## amorphous SiO2 surface bearing 4.1 OH groups per nm², reaction O-H* + Si(nPr)Cl3 → O-Si(nPr)Cl2* + HCl (Si(nPr)Cl3 = trichloro(propyl)silane), surface cell area 1.45 nm²
r²SCAN+rVV10 results
remark: this method missed its lab check on barriers; one patch of a glass that a learned potential made; the slab has a lower form
reaction barrier from the adsorbed state: 1.28 eV
apparent barrier (transition state vs. separated reactants): 0.46 eV

## Si(110):H with one Si–H bond per top-layer atom, reaction Si-H* + BCl3 → Si-Cl* + BHCl2, surface cell area 1.25 nm²
HSE06-D3(BJ)//r²SCAN+rVV10 results
remark: r2SCAN+rVV10 missed its lab check on barriers
reaction barrier from the adsorbed state: 0.97 eV
apparent barrier (transition state vs. separated reactants): 0.61 eV